{"formula": "SnB2O3F2", "sg": "P31m", "xc": "EV93", "average electronic part of the relative permittivity": 3.223, "direction-averaged n(0)": 1.795, "birefringence Δn (n_e − n_o)": -0.037}
{"formula": "ordered Mg0.6Hg0.2Zn0.2S", "sg": "R3m", "xc": "hybrid DFT (HSE06)", "atomic volume [Å³ per atom]": 23}